DFT (r2SCAN) gives an O atom (bonded to 3 In and 1 Ga; 3.90 Å from the defect) at an O vacancy holding one H (charge +1; as H on metal; the missing O was bonded to 3 In; nearest metals In at 1.9 Å, In at 2.2 Å, In at 2.3 Å, Ga at 2.9 Å and Ga at 3.5 Å) in a-InGaZnO4 cooled at a rate of 3 × 10¹² K/s (remark: such values missed their lab check; a learned potential made the glass) a nuclear quadrupole coupling constant C_Q of ¹⁷O of 2.21 MHz and an asymmetry η_Q of the quadrupole coupling tensor of 0.55.

DFT (r2SCAN) gives an O atom (bonded to 3 In; 3.14 Å from the defect) at an O vacancy holding two H (charge 0; as two H on metals; the missing O was bonded to 3 In; nearest metals In at 2.0 Å, In at 2.2 Å, In at 2.3 Å, Ga at 3.0 Å and Zn at 3.1 Å) in amorphous In-Ga-Zn oxide (In:Ga:Zn = 4:2:3) (remark: such values missed their lab check; a learned potential made the glass) a nuclear quadrupole coupling constant C_Q of ¹⁷O of 6.10 MHz and an asymmetry η_Q of the quadrupole coupling tensor of 0.24.

DFT (r2SCAN) predicts that an O atom (bonded to 3 Zn; 1.40 Å from the defect) at interstitial H (charge -1; as a hydroxyl; nearest metals Zn at 2.4 Å, Zn at 2.5 Å, In at 2.6 Å, In at 2.6 Å and In at 2.7 Å) in In-Ga-Zn oxide (amorphous, 2:1:3 metal atomic ratio) (remark: such values missed their lab check; a learned potential made the glass; metals trap two of the electrons, and in HSE06 such forms are almost never as stable as charge +1; includes a lasting rearrangement of the glass) has a nuclear quadrupole coupling constant C_Q of ¹⁷O of 3.17 MHz and an asymmetry η_Q of the quadrupole coupling tensor of 0.63.

HSE06 on r2SCAN geometries predicts that an O atom (bonded to 1 In, 1 Ga and 1 Zn; 2.95 Å from the defect) at interstitial H (charge -1; as H on metal; nearest metals In at 1.8 Å, In at 2.0 Å, Zn at 3.0 Å, Zn at 3.0 Å and Zn at 3.2 Å) in amorphous In-Ga-Zn oxide (In:Ga:Zn = 1:1:4) (remark: such values missed their lab check; a learned potential made the glass; usually not the lowest form at this charge; includes a lasting rearrangement of the glass) has a nuclear quadrupole coupling constant C_Q of ¹⁷O of 5.31 MHz.

HSE06 on r2SCAN geometries predicts that an O atom (bonded to 4 In; 2.69 Å from the defect) at an O vacancy (charge +2; the missing O was bonded to 4 In; nearest metals In at 2.3 Å, In at 2.3 Å, In at 2.5 Å, In at 2.6 Å and Ga at 3.7 Å) in amorphous In-Ga-Zn oxide (In:Ga:Zn = 4:1:1) (remark: such values missed their lab check; a learned potential made the glass) has a nuclear quadrupole coupling constant C_Q of ¹⁷O of 4.08 MHz.

DFT (r2SCAN) gives an O atom (bonded to 3 In; 2.89 Å from the defect) at interstitial H (charge -1; as a hydroxyl; nearest metals Ga at 2.5 Å, In at 2.6 Å, Ga at 2.8 Å, In at 3.2 Å and In at 3.3 Å) in amorphous In-Ga-O with In:Ga = 1:1 (remark: such values missed their lab check; a learned potential made the glass; metals trap two of the electrons, and in HSE06 such forms are almost never as stable as charge +1) a nuclear quadrupole coupling constant C_Q of ¹⁷O of 4.69 MHz and an asymmetry η_Q of the quadrupole coupling tensor of 0.29.

HSE06 on r2SCAN geometries gives an O atom (bonded to 3 Ga; 2.91 Å from the defect) at interstitial H (charge +1; as a hydroxyl; nearest metals Ga at 2.4 Å, Zn at 2.4 Å, Ga at 2.6 Å, Ga at 3.1 Å and Ga at 3.2 Å) in amorphous Ga-Zn-O with Ga:Zn = 5:1 (remark: such values missed their lab check; a learned potential made the glass) a nuclear quadrupole coupling constant C_Q of ¹⁷O of 6.09 MHz.

HSE06 on r2SCAN geometries gives an O atom (bonded to 2 In and 2 Ga; 3.76 Å from the defect) at an O vacancy holding one H (charge +1; as H on metal; the missing O was bonded to 2 In and 1 Ga; nearest metals Ga at 1.7 Å, In at 2.1 Å, In at 3.3 Å, In at 3.5 Å and Ga at 3.6 Å) in amorphous In-Ga-Zn oxide (In:Ga:Zn = 2:3:1) (remark: such values missed their lab check; a learned potential made the glass; the sign means little, as η is near 1) a nuclear quadrupole coupling constant C_Q of ¹⁷O of -2.46 MHz.